Within r2SCAN+SOC, the (11-20) surface of Mg3Pd [P63/mmc] (6.9 Å film) is found to have a vacuum work function of 3.91 eV.